First-principles data

compound & case & theory & ionization energy [eV] \\
\hline
3R-InSe & nanosheet, 3-layer & r2SCAN+rVV10 & 5.76 \\